Calculations on HgCdAsI (space group Pmma) with HSE06 yield a calculated min. direct gap of 2.07 eV.